First-principles data

initially bare hexagonal La2O3(0001), after adsorbing 3.3 HF per nm², reaction HF(g) → HF(surface, split or whole), 1.20 nm² cell | r2SCAN+rVV10 (remark: not checked against measurements; a rebuilt layer, which a real surface needn't reach) | mean energy change of the reaction on going from zero to this coverage -2.32 eV | coverage-averaged reaction energy, 1.7 nm⁻² → this coverage -2.74 eV
alpha-Al2O3 (R-3c, rhombohedral), substitutional osmium on the aluminum site, charge +3, spin 1, about C1 symmetry, nucleus: Al with 6 O at 1.79 to 2.10 Å, 2.92 Å from the atom with the most spin | DD-PBE0 on HSE06 geometries | ²⁷Al CQ -4.39 MHz | net spin within the atom's Voronoi cell 0.004 electrons
α-cristobalite SiO2(101) surface with 4.9 single silanol groups per nm², band of the Hf-Cl stretch of Cl bonded to Hf (2 modes per cell) at the reacting site after the step O-HfCl3* + H2O2 → O-HfCl2(OOH)* + HCl (earlier: HfCl4 binds at O-H and loses Cl as HCl), in-plane cell area of 1.6 nm² | rev-vdW-DF2 (remark: such values missed their lab check in r2SCAN+rVV10; the product may have lower forms; less sure, as it couples to atoms that were held) | mean harmonic wavenumber weighted by IR intensity 347 1/cm
oxygen vacancy (V_O) in amorphous indium silicon zinc oxide with In:Si:Zn = 3:1:2, averaged across sites | HISS (remark: a learned potential made the glass; not checked against measurements; in r2SCAN it would probably ionise first at most sites; a larger cell would probably lower r2SCAN's barrier at most sites) | minimum single-hop barrier for vacancy migration, q = 0 1.99 eV
a Si vacancy near the interface of amorphous SiO2 on amorphous InGaZnO4, 1.8 Å into the amorphous SiO2 from interface 1 | HISS (remark: one site in one model; a metastable level in HSE06; the defect moves or rebonds away from this site; includes a wider rearrangement of the stack; an unsure charge correction; the same calculation in HSE06 missed its lab check) | (-3/-4) charge transition level above the VBM of amorphous InGaZnO4 1.85 eV
amorphous 2:1:1 indium-gallium-zinc oxide, O atom (neighbours Ga at 1.92 Å (which has 3 O), In at 2.15 Å (5 O), In at 2.23 Å (6 O), In at 2.39 Å (6 O); 3.2 Å from the defect) at an O vacancy (charge 0; the missing O was bonded to 1 In, 1 Ga and 1 Zn; nearest metals Ga at 1.5 Å, In at 1.9 Å, Zn at 2.5 Å, Ga at 3.4 Å and Zn at 3.5 Å), spectral broadening 1 eV, measured ZnO peak used as the energy calibration standard | r2SCAN with half a core hole (remark: such values missed their lab check; a learned potential made the glass) | oxygen K-edge photoabsorption onset (defined by σ reaching 0.25 Mb) 531.23 eV | O K-edge XAS centroid (528–548 eV) 538.56 eV | E_peak (O K-edge XAS, peak 1 of 3) 533.7 eV | O K-edge absorption peak energy (2nd of 3 peaks) 538.0 eV | energy of the 3rd of 3 absorption maxima at the oxygen K edge 545.4 eV
near-interface V_Ga at HfO2/GaN(0001), 6.1 Å into GaN from interface 1, Ga-face GaN (0001) / HfO2, 4-fold N coordination | HISS (remark: one site in one model; not converged with the cell's size; the same calculation in HSE06 missed its lab check) | Et − Ev (-1/-3), GaN 2.20 eV
nitrogen on the oxygen site near the interface of a-HfO2 on a-InGaZn4O7, 1.7 Å into the amorphous HfO2 from interface 2, at a site bonded to 3 Hf, Fermi level at the VBM of amorphous InGaZn4O7, against N2 molecules and O2 molecules | r²SCAN (remark: one site in one model; not checked against measurements) | formation energy (q = +1) 3.70 eV | formation energy (q = 0) 5.21 eV
(111) surface of silicon with every outermost atom terminated by a single hydrogen atom, etch step (*Si)SiI3 + HF(g) → *SiH + SiI3F(g) (HF breaking the last Si-Si back bond), simulation cell of 1.15 nm² | rev-vdW-DF2//r2SCAN+rVV10 (remark: not checked against measurements) | energy of adsorption before reaction (negative = favourable) -0.22 eV | reaction energy from separated reactants to separated products -0.65 eV | reaction energy from separated reactants to adsorbed products -1.02 eV | E_des of the gaseous product 0.37 eV
the reaction SiH3N(CH3)2* → SiH2N(CH3)2* + H* on Ni/Si-terminated NiSi(111) precovered with 1.9 (EtCp) per nm², 1.54 nm² cell | harmonic transition-state theory on r2SCAN+rVV10//rev-vdW-DF2 (remark: the same calculation in rev-vdW-DF2 missed its lab check on clean surfaces' barriers; the saddle has no imaginary mode on a rigid slab; the saddle is mainly another motion than the bond's breaking; may be too fast, as any rise to the separated fragments isn't counted) | 200 °C forward rate constant, log10(k/s⁻¹) 11.5 | 300 °C forward rate constant, log10(k/s⁻¹) 11.7 | 400 °C forward rate constant, log10(k/s⁻¹) 11.8
bare (-111) surface of monoclinic HfO2, surface Hf atom (bonded to 6 O, and to O of the adsorbate; 1.1 Å below the adsorbate-free surface's top heavy atom; one of 3 alike) beside intact adsorbed W(CO)6, surface concentration Γ = 0.76 nm⁻² | HSE06 ΔSCF on r2SCAN+rVV10 geometries (remark: its lab check passed, but had no case like this; less sure for a transition metal in a compound) | Hf 4f7/2 relative binding energy (substrate line set to zero) 0.21 eV
α-GaN, substitutional iron on the gallium site next to substitutional fluorine on the nitrogen site, charge +2, spin 5/2, about Cs symmetry, nucleus: Ga with 4 N at 1.93 to 1.96 Å, 3.2 Å from the atom with the most spin, mean of 2 alike, the lower in isotropic coupling's size of 2 such | PBEsol on HSE06 geometries (remark: the isotropic part lacks core polarization) | A_iso(⁶⁹Ga) 10.8 MHz | axial hyperfine coupling constant b of ⁶⁹Ga (with A∥ = a + 2b) 1.65 MHz
ruthenium at the coincidence-lattice interface of molybdenum (110) with the nitrogen-terminated (111) face of TiN, substitution at the most compressed Mo site, coverage one solute per 0.98 nm², 14 and 13 surface cells matched, relative rotation 0.8°, TiN strained 0.2% and -2.7% | r²SCAN (remark: not checked against measurements; an idealized interface, with no sites tried inside the TiN) | segregation energy ΔE_seg from a bulk Mo substitutional site (negative if bound) 0.49 eV
NH3-aided aqueous reaction of water with the SiCN model cluster Si(CH3)3-NHSiH3 that breaks the Si–N bond, 3 added explicit waters, c(etchant) = 1 mol/L, along the associative path | ωB97M-V/SMD//B3LYP-D4 (remark: this method missed its lab check; the change with temperature is unreliable; ωB97M-V's Si-N barriers are far below those from measured etch rates) | overall free-energy barrier ΔG‡ (80 °C, largest climb from the reactants or any earlier minimum) 128.1 kJ mol⁻¹ | log₁₀(k_TST/s⁻¹) per bond (80 °C, [etchant] = 1 M) -6.1
gaseous GaHI2, name: hydridodiiodogallium | binary-encounter-Bethe (BEB) theory on G0W0 levels//ωB97X-D3(BJ) (remark: not checked against measurements) | total electron impact ionisation cross-section at 70 eV 14.1 Å² | total electron impact ionisation cross-section at 100 eV 13.0 Å² | total electron impact ionisation cross-section at 200 eV 9.73 Å² | total electron impact ionisation cross-section at 500 eV 5.60 Å² | total electron impact ionisation cross-section at 1000 eV 3.41 Å²
WC (P-6m2, hexagonal), diffusion of interstitial germanium | PBEsol on r2SCAN geometries (remark: not checked against measurements) | migration barrier within the (001) plane 1.58 eV | upper limit on the migration energy for diffusion in all three dimensions 5.36 eV | dissolution energy of Ge at the rate-limiting saddle point (reference: bulk germanium) 10.15 eV | true interstitial energy above the ground-state configuration on a host lattice site 0.46 eV | activation energy for migration as a true interstitial, with no stop on a host atom's site 4.81 eV